According to r2SCAN+U, Ba2CrO4 in P21/c has a largest on-site spin moment (sphere-integrated) of 1.48 μB and a ΔE (lowest non-altermagnetic order minus lowest altermagnetic order) of -0.5 meV per magnetic atom.
According to r2SCAN meta-GGA, YFe2Ga3 in Cmcm has a largest on-site spin moment (sphere-integrated) of 2.44 μB and a ΔE (lowest non-altermagnetic order minus lowest altermagnetic order) of -350 meV per magnetic atom.